Computed values

1. clean TiN(100), tricarbonyl(cycloheptatriene)molybdenum adsorbed on a full inhibitor layer of bis(dimethylamino)dimethylsilane (bound by SiMe2(NMe2)2 → SiC4H12N* + C2H6N*; 1.1 per nm²), less one molecule per cell,, lateral cell area: 1.78 nm²: r2SCAN+rVV10 shortest distance from the molecule's O to the surface's Ti 2.14 Å, elevation of the precursor's Mo above the highest non-hydrogen atom of the undisturbed layer 0.5 Å, Q_Bader(adsorbate) -1.48 e